N2H4(ads) on Ru(0001) with an initial EtCp coverage of 1.3 per nm², cell cross-section 1.59 nm^2
functional: optB88-vdW//rev-vdW-DF2
remark: the same calculation in rev-vdW-DF2 missed its lab check on clean surfaces; the clean surface's cell may differ in width
change in adsorption energy relative to the clean surface (positive = weaker binding): 0.26 eV

OH adsorbed on (CH3)3CN-precovered Mo(110) with 1.7 (CH3)3CN per nm², cell cross-section 1.75 nm^2
functional: optB88-vdW//rev-vdW-DF2
remark: the same calculation in rev-vdW-DF2 missed its lab check on clean surfaces; the clean surface's cell may differ in width
change in adsorption energy relative to the clean surface (positive = weaker binding): 0.01 eV

CoCl/CoSi(100) adsorption system (Co/Si-terminated, precovered with 15.4 Si atoms nm⁻²), cell cross-section 1.56 nm^2
functional: rev-vdW-DF2
remark: this method missed its lab check on clean surfaces; the surface itself rearranges; the layer rearranges into a higher form than its reference, and a lower one may exist; an adsorbed state may be short-lived; the layer is metastable; the clean surface's cell may differ in width
change in adsorption energy relative to the clean surface (positive = weaker binding): -0.29 eV

O2 on MeCp-covered Ir(111) (MeCp coverage 1.9 nm⁻²), cell cross-section 1.61 nm^2
functional: optB88-vdW//rev-vdW-DF2
remark: the same calculation in rev-vdW-DF2 missed its lab check on clean surfaces; the clean surface's cell may differ in width
change in adsorption energy relative to the clean surface (positive = weaker binding): -0.19 eV

O2 adsorbed on Rh(111) precovered with 6.0 CO per nm², 1.01 nm² cell
functional: r2SCAN+rVV10//rev-vdW-DF2
remark: the same calculation in rev-vdW-DF2 missed its lab check on clean surfaces; an adsorbed state may be short-lived; the slab's lower magnetic state isn't used
change in adsorption energy relative to the clean surface (positive = weaker binding): 0.22 eV

Ni(tmeda)Cl2 adsorbed on Ni/Si-terminated NiSi(111) precovered with 2.6 Si per nm², 1.54 nm² cell, tmeda: tetramethylethylenediamine
functional: rev-vdW-DF2
remark: this method missed its lab check on clean surfaces; an adsorbed state may be short-lived; it may split as it lands
change in adsorption energy relative to the clean surface (positive = weaker binding): 0.31 eV

SiHI2* on Si-terminated CoSi2(111) precovered with 16.1 Si*/nm², cell cross-section 1.12 nm^2
functional: optB88-vdW//rev-vdW-DF2
remark: the same calculation in rev-vdW-DF2 missed its lab check on clean surfaces; an adsorbed state may be short-lived
change in adsorption energy relative to the clean surface (positive = weaker binding): 0.26 eV

Cu(hfac)2 adsorbed on Al-terminated θ-CuAl2(001) precovered with 1.1 hfac per nm², 1.83 nm² cell, hfac: hexafluoroacetylacetonate
functional: r2SCAN+rVV10//rev-vdW-DF2
remark: the same calculation in rev-vdW-DF2 missed its lab check on clean surfaces; the surface itself rearranges; the layer rearranges into a higher form than its reference, and a lower one may exist; it may split as it lands
change in adsorption energy relative to the clean surface (positive = weaker binding): 0.26 eV